[r²SCAN] NaRhF4 (space group Cmmm, #65): E_f = -2.21 eV per atom
[r²SCAN+rVV10] Sn(SO4)Cl2 (space group P4/n, #85): E_f = -1.42 eV per atom
[r²SCAN] TbZn (space group Pm-3m): E_f = -0.39 eV per atom
[r²SCAN+rVV10] niobium pentabromide (space group P-1, #2): E_f = -1.01 eV per atom; vs observed: NbBr5 (phase not stated): formation enthalpy -555.8 kJ/mol (298 K)